Computed values

CdMg₄STe₄ (space group Imm2, no. 44)
functional: DFT-HSE06
formation energy per atom: -1.01 eV atom⁻¹